- tetragonal Zn3S2Te (I-4m2): r2SCAN volume 22.3 Å³/atom
- rhombohedral Zn2CdBeS4 (R3m): PBEsol volume 19.2 Å³/atom